Simulation summary

| Crystal | Space group | Theory | Calculated E_gap [eV] |
|---|---|---|---|
| Sn3Sb2Se6 | P-3, No. 147 | HSE06 | 0.00 |